Calculated properties

* surface-fluorinated α-Al2O3(0001), 10.2 F nm⁻², reaction Al(HCOO)* + 2 F* → Al vacancy + AlF2(HCOO)(g) at a top Al atom (originally bonded to 3 F and 3 O), 1.37 nm² supercell with the surface rebuilt: ωB97M-V//r²SCAN+rVV10 (remark: not checked against measurements; the starting site has a lower form; the surface has many rebuilt forms, and lower ones may exist) desorption energy of the etch product 5.17 eV
* gas-phase formation of GeH3OCHO and H2 from GeH4 and HCOOH by protonolysis: transition-state theory with Eckart tunneling on CCSD(T)//ωB97X-D3(BJ) (remark: the same calculation in ωB97M-V missed its lab check on rates; its basis overbinds saddles with such heavy atoms, so the barrier is probably too low) log10 of the rate constant in cm³ molecule⁻¹ s⁻¹ (100 °C, high-pressure limit) -36.0, log10 of the rate constant in cm³ molecule⁻¹ s⁻¹ (200 °C, high-pressure limit) -31.1, log10 of the rate constant in cm³ molecule⁻¹ s⁻¹ (300 °C, high-pressure limit) -27.9, log10 of the rate constant in cm³ molecule⁻¹ s⁻¹ (400 °C, high-pressure limit) -25.5
* amorphous InGaZnO4 (cooled at 270 K/ps), O atom (bonded to 1 In, 1 Ga and 2 Zn; 2.74 Å from the defect) at interstitial H (charge +1; as a hydroxyl; nearest metals In at 2.4 Å, In at 2.6 Å, Zn at 2.8 Å, Zn at 2.8 Å and Ga at 2.8 Å): r2SCAN (remark: not checked against measurements; a learned potential made the glass; without the cell's charged background, about 0.2 eV higher per unit of positive charge; with the core hole its sign may differ) initial-state O 1s binding-energy shift (relative to its element's mean in the defect-free film) 0.35 eV, initial-state O 1s binding-energy shift (relative to the same atom without the defect) 0.08 eV
* chd adsorbed on Ru(0001) precovered with 2.9 tmm per nm², 1.02 nm² cell, chd: 1,3-cyclohexadiene, tmm: trimethylenemethane: optB88-vdW//rev-vdW-DF2 (remark: the same calculation in rev-vdW-DF2 missed its lab check on clean surfaces) adsorption energy (negative if bound) -0.54 eV
* ZrO2:(Y,W) in the polar Pca2₁ phase, on 12.5% and 6.25% of cation sites respectively, fully relaxed, one Zr26Y4W2O64 special quasirandom structure (SQS), single-domain, x_1 along the long axis and x_3 along P, with P referenced to fluorite: PBEsol (remark: not checked against measurements) elastic constant C11 309 GPa, elastic constant C22 338 GPa, elastic constant C33 338 GPa, elastic constant C23 115 GPa, elastic constant C13 96 GPa, elastic constant C12 119 GPa
* monoclinic HfO2 (space group P21/c), N on O's site, on the O site with 3 Hf neighbours at a mean 2.08 Å, net spin 1 μB at charge 0 and 0 μB at charge -1, in a metastable form at charge -1: HISS (remark: one charge is never the lowest (negative U); the host also self-traps holes; such values missed their lab check) vertical emission energy if radiative (hole capture at charge -1) 1.58 eV, vertical photoionization energy (hole release from charge 0) 4.13 eV
* pristine tungsten (100) surface, one impact of a neutral 8 eV He atom, incident along the normal, on a line that passes 0.55 Å from W at the top and 1.49 Å from W 1.5 Å below the top, slab at 0 K: r²SCAN molecular dynamics (remark: not checked against measurements; one trajectory, not a mean) exit angle of the reflected He (from the normal) 47 degrees, scattering angle of the reflected He (from its incident direction) 133 degrees
* Li-doped wurtzite ZnO with 8.33% cation substitution and compensating O vacancies on 4.17% of O sites, σ = 0, single SQS configuration, Zn44Li4O46: r2SCAN (remark: the same calculation in HSE06 missed its lab check) calculated band gap (counting any defect levels) 1.2 eV